Calculated properties

crystal & system & method & remark & result \\
\hline
AlCl$_2$* → AlCl* + Cl* on Al/Ir-terminated IrAl(110) & - & r²SCAN+rVV10//rev-vdW-DF2 & the same calculation in rev-vdW-DF2 missed its lab check & energy barrier for the surface reaction from the adsorbed initial state 0.22 eV \\
the reaction CH2C(CH)N* → CH2CCH* + N* on Ni/Si-terminated NiSi(010) (axes b < a < c) & - & r²SCAN+rVV10//rev-vdW-DF2 & the same calculation in rev-vdW-DF2 missed its lab check & energy barrier for the surface reaction from the adsorbed initial state 1.48 eV \\
dissociation of adsorbed RhF into adsorbed Rh and F on Rh(111) with 6.0 preadsorbed N atoms per nm² & 1.01 nm² surface supercell & r²SCAN+rVV10//rev-vdW-DF2 & the same calculation in rev-vdW-DF2 missed its lab check on clean surfaces' barriers; the layer has a lower arrangement that the search missed; the slab's lower magnetic state isn't used & energy barrier for the surface reaction from the adsorbed initial state 0.73 eV; activation barrier for the back reaction starting from separately adsorbed products 0.45 eV; difference in gas-referenced transition-state energy between the covered and clean surfaces (covered − clean) 0.11 eV \\
SiO* + * → O* + Si* on Al-terminated θ-CuAl$_2$(001), with * a surface site & - & RPBE//rev-vdW-DF2 & - & energy barrier for the surface reaction from the adsorbed initial state 0.46 eV; energy of the activated complex relative to the reactant in the gas phase -1.71 eV \\
reaction Zr(CH3NCH2)(N(CH3)2)2(Cp)* → Zr(N(CH3)2)2(Cp)* + CH3NCH2* on Si-terminated ZrSi2(021) (axes c < a < b) & - & RPBE//rev-vdW-DF2 & - & energy barrier for the surface reaction from the adsorbed initial state 1.07 eV \\
F–P bond scission in PF* to give F* and P* on CsCl-structured RuSi(110) with mixed Ru/Si termination & - & rev-vdW-DF2 & this method missed its lab check & energy barrier for the surface reaction from the adsorbed initial state 0.34 eV \\
dissociation of adsorbed CH$_3$F into adsorbed CH$_3$ and adsorbed F on the Si-terminated (021) surface of C49-TiSi$_2$ (indexed with a < c < b) & - & rev-vdW-DF2 & this method missed its lab check & energy barrier for the surface reaction from the adsorbed initial state 0.84 eV; energy of the activated complex relative to the reactant in the gas phase 0.64 eV \\
dissociation of adsorbed PFO into adsorbed PF and O on Ir(111) & - & optB88-vdW//rev-vdW-DF2 & the same calculation in rev-vdW-DF2 missed its lab check & energy barrier for the surface reaction from the adsorbed initial state 1.62 eV \\
the reaction Al(CH3)(Cp)* → Al(CH3)* + (Cp)* on Al/Rh-terminated RhAl(110) & - & optB88-vdW//rev-vdW-DF2 & the same calculation in rev-vdW-DF2 missed its lab check & energy barrier for the surface reaction from the adsorbed initial state 0.21 eV \\
the reaction MoO(N(CH3)2)* → MoO* + N(CH3)2* on Mo(111) & - & RPBE//rev-vdW-DF2 & - & energy barrier for the surface reaction from the adsorbed initial state 0.44 eV \\
CCHCHCO* → CHCHC* + CO* on Ru(10-11) & - & optB88-vdW//rev-vdW-DF2 & the same calculation in rev-vdW-DF2 missed its lab check & energy barrier for the surface reaction from the adsorbed initial state 0.84 eV \\
decomposition CH$_3$N(CH$_2$)CHCHN(CH$_3$)CH$_3$* → CH$_3$N(CH$_2$)CHCHN(CH$_2$)CH$_3$* + H* over Ni-terminated δ-Ni$_2$Si(100), indexed with b < a < c & - & RPBE//rev-vdW-DF2 & - & energy barrier for the surface reaction from the adsorbed initial state 0.77 eV \\